compound, symmetry, system, method, result, measured
orthorhombic NiLiF4, "Cmm2, no. 35", -, r²SCAN+U, density 3.82 g/cm³; energy above competing phases 23 meV/atom, -
orthorhombic OsTaB, "Pnma, no. 62", -, DFT (PBE), density 16.73 g/cm³; energy above competing phases 122 meV/atom; cohesive energy 8.03 eV/atom; states at Fermi level 0.60 per eV per atom, -
orthorhombic OsRe, "Pnma, no. 62", -, DFT (PBE), density 21.44 g/cm³; energy above competing phases -15 meV/atom; cohesive energy 8.21 eV/atom; states at Fermi level 0.67 per eV per atom, -
orthorhombic RaTlO2Br, "Cmcm, no. 63", -, r²SCAN+rVV10, density 7.24 g/cm³; cohesive energy 3.92 eV/atom, -
orthorhombic FeOCl, "Pmmn, no. 59", -, r²SCAN+rVV10, density 3.68 g/cm³; energy above competing phases 7 meV/atom; cohesive energy 4.50 eV/atom, "density 3.606 g/cm³ (single crystal, X-ray density)"
tetragonal TaHfTe, "P4/nmm, no. 129", -, r²SCAN+rVV10, density 11.78 g/cm³; cohesive energy 6.36 eV/atom; states at Fermi level 0.569 per eV per atom, -
NiP, Cmc21, -, DFT (PBE), density 5.94 g/cm³; energy above competing phases 38 meV/atom; cohesive energy 4.55 eV/atom; states at Fermi level 0.44 per eV per atom, -
rhombohedral Mn2K3P2F, "R-3m, no. 166", -, r2SCAN meta-GGA, density 2.64 g/cm³; energy above competing phases 185 meV/atom; cohesive energy 3.15 eV/atom, -
monoclinic PdS2Cl6, "C2/m, no. 12", -, r²SCAN+rVV10, density 2.74 g/cm³; energy above competing phases 69 meV/atom; cohesive energy 2.43 eV/atom, -
trigonal RhCa6, "P-3m1, no. 164", -, r²SCAN+rVV10, density 2.17 g/cm³; cohesive energy 2.75 eV/atom, -
trigonal Pb2CdCa3, "P-3m1, no. 164", -, r2SCAN meta-GGA, density 6.20 g/cm³; energy above competing phases 13 meV/atom; cohesive energy 2.76 eV/atom; states at Fermi level 0.42 per eV per atom, -
orthorhombic VBaO3, "Cmc21, no. 36", -, r²SCAN+U, density 4.35 g/cm³; energy above competing phases 65 meV/atom, -
GdFeO3-type VYO3, -, -, r2SCAN meta-GGA, density 5.59 g/cm³; energy above competing phases -44 meV/atom; cohesive energy 6.77 eV/atom, -
KNaPrTaO5, P4/nmm, -, r²SCAN+rVV10, density 5.68 g/cm³; energy above competing phases -17 meV/atom, -
LaGa2, I41/amd, -, r2SCAN meta-GGA, density 6.48 g/cm³; energy above competing phases 23 meV/atom; cohesive energy 4.00 eV/atom; states at Fermi level 0.57 per eV per atom, -
tetragonal HfBa2O4, "I4/mmm, no. 139", -, r2SCAN meta-GGA, density 7.34 g/cm³; energy above competing phases -10 meV/atom; cohesive energy 6.54 eV/atom, -
orthorhombic Pd2CsF5, "Imma, no. 74", -, r2SCAN meta-GGA, density 5.32 g/cm³; energy above competing phases -9 meV/atom; cohesive energy 3.54 eV/atom, -
Ag2AuTl2In4, I4/mmm, -, r2SCAN meta-GGA, density 9.45 g/cm³; energy above competing phases 53 meV/atom; cohesive energy 2.63 eV/atom; states at Fermi level 0.37 per eV per atom, -
Li4YNiSi2, R-3m, -, DFT (PBE), density 2.97 g/cm³; energy above competing phases 104 meV/atom; cohesive energy 3.42 eV/atom; states at Fermi level 0.42 per eV per atom, -
cubic ReU2H6, "Fm-3m, no. 225", -, DFT (PBE), density 11.72 g/cm³; energy above competing phases 130 meV/atom; cohesive energy 3.89 eV/atom; states at Fermi level 0.47 per eV per atom, -
trigonal Au4RbCs3, "P-3m1, no. 164", -, HSEsol, density 7.02 g/cm³; energy above competing phases 69 meV/atom, -
rhombohedral Th2AsI2, "R-3m, no. 166", -, r²SCAN+rVV10, density 7.78 g/cm³; cohesive energy 5.19 eV/atom; states at Fermi level 0.471 per eV per atom, -
orthorhombic ScGe, "Pnma, no. 62", -, DFT (PBE), density 5.06 g/cm³; energy above competing phases 12 meV/atom; cohesive energy 4.74 eV/atom; states at Fermi level 0.47 per eV per atom, -
tetragonal ZnBa2N2, "I4/mmm, no. 139", -, r2SCAN meta-GGA, density 5.43 g/cm³; energy above competing phases -68 meV/atom; cohesive energy 3.64 eV/atom, -
Na3Fe2O3N, P21, -, r2SCAN meta-GGA, density 3.41 g/cm³; cohesive energy 4.11 eV/atom, -
Ca3La2Te6, R-3m, -, r²SCAN+rVV10, density 4.96 g/cm³; energy above competing phases 78 meV/atom; cohesive energy 4.57 eV/atom, -
ZrRu2Be, Fm-3m, -, r2SCAN meta-GGA, density 8.83 g/cm³; energy above competing phases 254 meV/atom; states at Fermi level 0.95 per eV per atom, -
ScNbN2, R-3m, -, r2SCAN meta-GGA, density 6.32 g/cm³; energy above competing phases 139 meV/atom; cohesive energy 6.74 eV/atom; states at Fermi level 0.36 per eV per atom, -
trigonal OsCl4, "P-31m, no. 162", -, r2SCAN meta-GGA, density 4.22 g/cm³; energy above competing phases 38 meV/atom; cohesive energy 3.25 eV/atom, "OsCl4 (cubic, P4332): density 4.38 g/cm³"
rhombohedral Zr2AsSe2, "R-3m, no. 166", -, r²SCAN+rVV10, density 5.92 g/cm³; energy above competing phases 19 meV/atom; cohesive energy 5.55 eV/atom; states at Fermi level 0.35 per eV per atom, -
orthorhombic FeYSi2, "Cmcm, no. 63", spin-restricted, r2SCAN meta-GGA, density 5.13 g/cm³; cohesive energy 5.11 eV/atom; states at Fermi level 0.56 per eV per atom, -
tetragonal Ga5Fe11Mn4, "P4/m, no. 83", -, r2SCAN meta-GGA, density 7.86 g/cm³; energy above competing phases 22 meV/atom; cohesive energy 4.03 eV/atom; states at Fermi level 0.57 per eV per atom, -